Calculated properties

## Ga8P5As3 (Pm), +1% biaxial strain in the (100) plane
GLLB-SC results
computed band gap: 1.58 eV

## ordered Hf$_{0.25}$Zr$_{0.25}$Ti$_{0.5}$O$_2$ (C2/m)
GW (G0W0@PBE) results
computed band gap: 3.58 eV

## ordered Hf$_{0.5}$Ti$_{0.5}$B$_2$ (P6/mmm), +2.4% uniaxial strain along [0001]
DFT-PBEsol results
computed band gap: 0.00 eV

## YTaBr2Cl6 (P1), -0.5% uniaxial strain along [001]
HSE06@PBE results
computed band gap: 2.99 eV